Calculated properties

Crystal; Case; Functional; Remark; Transition-state energy (relative to the separated reactants) [eV]; Activation barrier (from the adsorbed state) [eV]; Shift of the transition-state energy by the inhibitor (inhibited less uninhibited surface, each at its best site) [eV]
a-HfO2 (F coverage: 6.7 nm⁻²); "reaction MoO2Cl2 → MoO2Cl* + Cl* at a full inhibitor layer of butanethiol (bound by BuSH + F* → C4H9S* + HF; 4.2 per nm²), simulation cell cross-section 1.19 nm²"; r2SCAN+rVV10; "not checked against measurements; from a constrained structure, not a true saddle; one patch of a glass that a learned potential made; the slab has a lower form"; 0.29; 1.28; 1.23